Calculated properties

compound	space group	method	result
Fe2Ga	I4/mcm	PBE	magnetic moment per atom 1.57 μB per atom
AgF3	C2221	HSE06	calculated lowest direct bandgap 1.52 eV
PdSeO4	C2/c	r²SCAN	ρ 4.49 g cm⁻³; energy above the convex hull of competing phases 77 meV per atom; crystal binding energy relative to isolated atoms 3.55 eV/atom
Sr2CrTaO6	Fm-3m	r²SCAN	J_s 0.00 T